Simulation summary

InGaAlBiSb2 (space group P3m1) by r2SCAN, with independent particles -> thin-film extinction coefficient (k) at λ = 365 nm 2.37, index of refraction of the film at 365 nm 4.03
titanium tantalum antimonide (Ti2TaSb) (space group P4_2/mmc) by r2SCAN (remark: the magnetic order is undecided) -> maximum magnetic moment on an individual atom 0.54 μ_B, magnetization 0.27 T, magnitude of the spin polarisation P at the Fermi energy 31 %, min(E_non-FM) − EFM 3.7 meV per magnetic atom
lithium magnesium telluride (Li7MgTe2) (space group R3m) by r2SCAN+rVV10 -> shear modulus 10 GPa, Young's modulus of elasticity 26 GPa
Hf4Ni3CuSn4 (space group P-43m) by phonons alone in r2SCAN, at 300 K -> electronic mean free path ℓ at T = 300 K calculated with r²SCAN 13.2 nm
iron zirconium telluride (FeZrTe) (space group F-43m) by r2SCAN+rVV10 -> bulk modulus K 152 GPa
orthorhombic BeSiN2 (space group Pna2_1) by HSE06 -> computed smallest valence-to-conduction band separation at the same k-point 6.66 eV, ρ 3.26 g cm⁻³, decomposition energy (negative if stable) -140 meV/atom [measured: density = 3.24 g/cm³ (298 K, X-ray)]
rock-salt ThN (space group Fm-3m), spin-orbit: if heavy by the bands' velocities (r2SCAN, with PBEsol's spin-orbit correction) -> plasma energy ħω_p calculated with r2SCAN, including any SOC shift 6.72 eV
ZnMn4N5 (space group I4/m) by r2SCAN -> formation enthalpy -0.4 eV/atom
Ba3 C6 F5 (space group P3m1) by r2SCAN -> bulk modulus K 91 GPa
lutetium yttrium oxide (Lu3YO6) (space group R3), temperature: 300 by HSE06 -> lattice thermal conductivity along the most conductive direction at 300 K from the Boltzmann transport equation with HSE06 11.24 W/mK, mean phonon thermal conductivity κph at 300 K for isotopically pure material (Boltzmann transport, HSE06) 11.02 W/mK, four-phonon scattering rate normalized to the total rate for heat-carrying phonons at 300 K (BTE at the HSE06 level) 3.0 %, cutoff MFP giving half of the total lattice thermal conductivity at 300 K by the BTE with the HSE06 hybrid functional 127.3 nm, BTE-calculated a-axis lattice thermal conductivity κL at T = 300 K at the HSE06 level 11.24 W/mK, lattice thermal conductivity along the b axis at 300 K from the Boltzmann transport equation with HSE06 11.24 W/mK
V3W intermetallic (space group Pm-3n), (321) face by r2SCAN -> surface formation energy 2.9 J m-2
rubidium niobium oxide (RbNbO3) (space group P4mm) by r2SCAN -> total magnetic moment per atom 0.0 μ_B/atom
As1 Ga1 In1 P1 (space group I2_12_12_1) by HSE06 -> total magnetic moment per atom 0.0 μ_B/atom
LaBiBr6 (space group P-6) by r2SCAN -> ρ 5.37 g cm⁻³, decomposition energy (negative if stable) 49 meV/atom, cohesive energy 3.30 eV/atom
P1 Te2 Zr2 (space group R-3m) by r2SCAN+D4 -> total magnetic moment per atom 0.0 μ_B/atom
C16 Zr2Ni, spin-paired calculation by r2SCAN -> ρ 7.30 g cm⁻³, cohesive energy 5.63 eV/atom, DOS at EF 0.952 per eV per atom [measured: Zr2Ni (I4/mcm): density = 7.234 g/cm³ (single crystal, 293 K)]